an O vacancy near the interface of Al2O3 on 4H-SiC(0001), 0.5 Å into the amorphous Al2O3 from interface 2, the C face, (000-1), of 4H-SiC against Al2O3, at a site bonded to 1 Al + 1 C by DFT-r2SCAN (remark: one site in one model; a metastable level in HSE06; includes a wider rearrangement of the stack; the carrier is trapped on other atoms nearby; not converged with the cell's size; the same calculation in HSE06 missed its lab check) → position of the 0/-1 charge transition level relative to the valence-band maximum of 4H-SiC 1.23 eV, position of the -1/-2 charge transition level relative to the valence-band maximum of 4H-SiC 0.81 eV
the gas-phase dissociation SH(NEt2)⁺ → SH⁺ + NEt2 by ωB97M-V//ωB97X-D3(BJ) (remark: not checked against measurements) → energy change on dissociation at 0 K 5.34 eV
slab of Si(111) whose top-layer atoms are each capped with one H, etch step (*Si)3Si(NH2) + H2O(g) → (*Si)2Si(NH2)(OH) + *SiH (H2O breaking the Si-Si back bond), 1.15 nm² cell by transition-state theory on HSE06-D3(BJ)//r2SCAN+rVV10 with a ωB97M-V cluster correction (remark: r2SCAN+rVV10 missed its lab check on barriers) → log₁₀ of the barrier-crossing rate (s⁻¹ per free site) from the gas phase at 25 °C and 1 Torr -27.7, log₁₀ of the barrier-crossing rate (s⁻¹ per free site) from the gas phase at 250 °C and 1 Torr -15.1, log₁₀ of the barrier-crossing rate (s⁻¹ per free site) from the gas phase at 600 °C and 1 Torr -8.3, log10 of the rate constant in s⁻¹ for passage from the adsorbed state through the TS at 25 °C -21.8, log10 of the rate constant in s⁻¹ for passage from the adsorbed state through the TS at 250 °C -7.9
clean (0001) surface of ruthenium versus AlN(0001) with 3/4 ML of NH2 and 1/4 ML of NH3 bound atop the surface Al atoms, initial uptake of tricarbonyl(trimethylenemethane)ruthenium after the inhibitor butanal (100 Pa; a full layer wherever it stays), precursor at 10 Pa by transition-state theory on r2SCAN+rVV10 (no better than guessing on published processes) (remark: this method missed its lab check on sticking probabilities; first steps on ideal surfaces, not a film's selectivity; this approach missed its lab check on selectivity; uptake on AlN is rough; uptake on Ru(0001) may be too high) → log10 of the uptake rate ratio of Ru(0001) to AlN at 150 °C 8.9, log10 of the uptake rate ratio of Ru(0001) to AlN at 250 °C 6.9, log10 of the uptake rate ratio of Ru(0001) to AlN at 350 °C 5.6
gaseous Ti(OMe)4(NH2Me) by PBE0-D3(BJ) → min. d(Ti-O) (central atom–ligand) 1.784 Å, longest center-to-ligand Ti-O distance 1.835 Å, Ti-N internuclear separation (center-ligand) 2.287 Å, partial charge on the central Ti from IAO population analysis 1.52 e, Bader charge of the central Ti atom 2.34 e
Ti–N bond scission by HCl(aq) in the Ti(OH)3-NHTi(OH)3 cluster model of an oxidized Ti nitride surface, 3 further explicit waters, etchant at 1 mol/L, its parts already together, a path on which the metal first binds the new group by PBE0-D3(BJ)/SMD//B3LYP-D4 (remark: this method missed its lab check; the metal has fewer neighbors than in many solids, so may react far more easily than its film; the metal may hold too few waters; ωB97M-V's barriers on metals are below measured ones; forms with a further bridge, which can be much lower, were left out) → largest free energy barrier at 25 °C measured from the reactants or any preceding minimum 25.4 kJ/mol, log10(k_Eyring/s⁻¹) per bond at 25 °C with 1 mol/L pre-associated etchant 8.3
amorphous In2O3, In atom (bonded to 5 O; 3.91 Å from the defect) at an O vacancy (charge +2; the missing O was bonded to 3 In; nearest metals In at 2.4 Å, In at 2.6 Å, In at 2.8 Å, In at 3.8 Å and In at 3.9 Å) by DFT-r2SCAN (remark: such values missed their lab check, which had only other elements; a learned potential made the glass) → C_Q (e²qQ/h) of ¹¹⁵In 239 MHz, asymmetry parameter of the nuclear quadrupole interaction 0.62
methylated amorphous SiO2 with 2.8 Si-CH3/nm² and 1.4 OH/nm² (model of SiOCH), bis(ethylcyclopentadienyl)ruthenium adsorbed on a full inhibitor layer of benzoic acid (bound by PhCOOH + OH* → C7H5O2* + H2O; 0.7 per nm²), 1.45 nm² cell by HSE06-D3(BJ)//r2SCAN+rVV10 (remark: not checked against measurements; one patch of a glass that a learned potential made; the slab may have a lower form) → adsorption energy for molecular (undissociated) adsorption, negative if favorable -0.92 eV
h-BN (space group P63/mmc, #194), Mg_B center, with the pure elements as reservoirs by r2SCAN+rVV10 with HSE06 band edges (remark: not converged with the cell's size; not checked against measurements) → ΔH_f (E_F = E_VBM + E_g/2) 5.09 eV, defect charge state q (E_F at midgap) -1 e
the gas-phase reaction Co(acac)2 → Co(acac) + acac, acac: acetylacetonato by ωB97M(2)//PBE0-D3(BJ) (remark: not checked against measurements) → BDE at 298 K 424.8 kJ/mol
amorphous HfO2 film surface with an areal OH density of 6.7/nm², reaction [I]* + HfCp(NMe2)3 → NMe2* + [I]Hf(C5H5)(NMe2)2 (HfCp(NMe2)3 = (cyclopentadienyl)tris(dimethylamido)hafnium) at a full inhibitor layer of iodoethane (bound by EtI → C2H5* + I*; 1.7 per nm²), 1.19 nm² cell by ωB97M-V//r2SCAN+rVV10 (remark: not checked against measurements; one patch of a glass that a learned potential made) → energy of the adsorbed products relative to the separated reactants -1.02 eV
Si-terminated C49-TiSi2(021) (unit cell with a < c < b) with an adsorbed layer of C6H6, 1.9 nm² cell by RPBE//rev-vdW-DF2 (remark: not checked against measurements; the surface itself rearranges; at best metastable in rev-vdW-DF2; a forced packing, past saturation) → mean energy of adsorption per adsorbed species at 3.2 nm⁻² (more negative = stronger binding, zero = unbound) 0.76 eV
MeOH adsorbed on bare Mo(110), coverage 0.89 per nm², intact by vdW-DF2 (remark: the same calculation in r2SCAN+rVV10 missed its lab check; at best metastable, as a reacted form is lower in r2SCAN+rVV10) → E_slab+ads − E_slab − E_ads,free -0.67 eV
bare Ir(111), surface Ir atom (bonded to 9 Ir, and to N of the adsorbate; 0.1 Å above the adsorbate-free surface's top heavy atom) beside intact adsorbed NH3, coverage 0.98 per nm² by r2SCAN+rVV10 → shortest Ir–Ir bond 2.72 Å, maximum Ir–Ir bond length 2.74 Å, distance from surface Ir to the bonded N atom of the adsorbate 2.14 Å
amorphous Zr2Al2O7, reaction Zr-O + HF → Zr-F + H-O of one molecule with one Zr-O bond, at one 2.28 Å bond picked as typical, with the attacked Zr bonded to 8 O, and the leaving O to 2 Al and 2 Zr at angles of 99°, 102° and 135° to the bond, in the product by r2SCAN+rVV10 (remark: a learned potential made the glass; other bonds change too; the molecule falls apart with no barrier; the attacked bond doesn't fully break) → QTAIM charge of the attacked Zr center 2.68 e, AIM charge on the departing oxygen atom -1.48 e, net atomic charge of the molecule's F from Bader analysis -0.78 e, transferred-H Bader charge 0.64 e
gas-phase reaction SbH2(NEtMe) → SbH2(NHMe) + C2H4 by transition-state theory on CCSD(T)//PBE0-D3(BJ) (remark: not checked against measurements) → log10(k∞/s⁻¹) at 200 °C -15.7, log10(k∞/s⁻¹) at 300 °C -10.6, log10(k∞/s⁻¹) at 400 °C -7.1
a shorted capacitor of wurtzite Al0.67Sc0.33N (0001) between Ti-ended TiN(111) electrodes, 8 cation planes thick, ordered alloy with zigzag chains of the rarer cation, rock-salt TiN strained to fit the film, abrupt single-domain model by r2SCAN+rVV10 (remark: the same calculation in HSE06 missed its lab check; the electrode is strained by up to 5.6%) → electron Schottky barrier height with polarization pointing away from the interface 0.74 eV, E_C − E_F at the interface that the polarisation points towards 1.78 eV, p-type SBH (polarization away from the interface) 2.66 eV, hole barrier Φ_h at the interface with positive bound polarization charge 1.62 eV
the aqueous cleavage of the Si-N bond of Si(CH3)(NH2)2-NHSiH3 (a cluster model of SiCN) by OH⁻, 3 further explicit waters, etchant at 1 mol/L, associative path by LC-ωPBE-D3(BJ)/SMD//B3LYP-D4 (remark: this method missed its lab check; ωB97M-V's Si-N barriers are far below those from measured etch rates) → largest free energy barrier at 25 °C measured from the reactants or any preceding minimum 75.1 kJ/mol, log10(k_Eyring/s⁻¹) per bond at 25 °C with 1 mol/L etchant -0.4
F in place of one Sc atom 0.2 Å below the Al/Sc-terminated Al3Sc(111) surface, F relaxes off the site by BEEF-vdW on rescaled rev-vdW-DF2 geometries (remark: the same calculation in rev-vdW-DF2 missed its lab check on pure metals) → E_f(F_Sc) vs. HF(g) − 0.5 H2(g) and solid Sc 0.53 eV, ΔE_seg (this site minus the equivalent site at 4.9 Å depth) -1.95 eV
bond cleavage in MoO2Br* yielding MoO2* and Br* on the Mo/N-terminated (001) facet of β-phase Mo2N by harmonic transition-state theory on RPBE//rev-vdW-DF2 (remark: the barrier may be too low, as DFT didn't follow the whole path) → log10 k_fwd (s⁻¹) at 200 °C 5.7, log10 k_fwd (s⁻¹) at 300 °C 6.9, log10 k_fwd (s⁻¹) at 400 °C 7.7, log10 of the reverse rate coefficient in s⁻¹ per surface site at 300 °C, for unit coverages of the reacting species 2.8
GaN (space group P63mc, #186), wurtzite structure, in tension along [2-1-10], other stresses relaxed by DFT-r2SCAN → length of the most stretched Ga–N bond at 26.4% tensile strain 2.167 Å, length of the most stretched Ga–N bond at 27.5% tensile strain 2.175 Å
bare amorphous InGaZnO4, surface Zn atom (bonded to 3 O, and to O of the adsorbate; 1.3 Å below the adsorbate-free surface's top heavy atom) beside reacted H2O2 (split into HO2 (on Zn) and H (on O)), coverage 0.86 per nm² by r2SCAN ΔSCF on r2SCAN+rVV10 geometries (remark: its lab check passed, but had no case like this; one small patch, and a learned potential made the glass; other products may be lower) → Zn 2p3/2 binding energy shift relative to the substrate peak 0.58 eV, initial-state contribution to the Zn 2p3/2 core-level shift relative to the substrate peak 0.34 eV, core-hole screening contribution to the Zn 2p3/2 BE shift relative to the substrate signal 0.24 eV
Sr (space group Im-3m), r2SCAN structure by LAK → Sharvin conductance per unit area through the (001) plane 0.326 ×10¹⁵ S/m², Sharvin conductance per unit area through the (110) plane 0.310 ×10¹⁵ S/m², Sharvin conductance per unit area through the (111) plane 0.308 ×10¹⁵ S/m²
Ti (space group P63/mmc), Si migration by the interstitial mechanism by RPBE on r2SCAN geometries (remark: not checked against measurements; activation energies built on it missed their lab check) → migration barrier in all three dimensions 0.28 eV